Compound & Case & Method & Remark & Result \\
\hline
F-adsorbed Mo(100) (θ = 15.2 F/nm², initially adsorbate-free surface) & removal of one surface atom as MoF4(g), 0.79 nm² cell & rev-vdW-DF2//r2SCAN+rVV10 & not checked against measurements; an upper bound; r2SCAN+rVV10's magnetism here may be an artefact & minimum removal energy over the sites sampled, any ligands coming from the surface 4.46 eV \\
In-Ga-Zn oxide (amorphous, 2:2:1 metal atomic ratio) & 98 O atoms, defect-free, quenched sample 7 & r2SCAN & such values missed their lab check; a learned potential made the glass & site-averaged absolute value of C_Q for ¹⁷O (all O sites) 3.81 MHz; site-averaged magnitude of the ¹⁷O NMR quadrupolar coupling C_Q (55 sites with 3 metal atoms in the first coordination shell) 4.76 MHz; site-averaged magnitude of the ¹⁷O NMR quadrupolar coupling C_Q (43 sites with 4 metal atoms in the first coordination shell) 2.60 MHz \\